According to rev-vdW-DF2//r2SCAN+rVV10, the reaction O-H* + Ru(PhEt)(Et-chd) → O-Ru(PhEt)(Et-chd·H)* (Ru(PhEt)(Et-chd) = (1-ethyl-1,4-cyclohexadiene)(ethylbenzene)ruthenium) on OH-terminated α-cristobalite SiO2(101) (single silanols, 4.9 OH/nm²) (cell footprint 1.63 nm²) (remark: r2SCAN+rVV10 missed its lab check on barriers; a lower path may exist) has an activation energy Ea referenced to the adsorbed state of 0.96 eV and an energy of the transition state with respect to the separated reactants of 0.12 eV.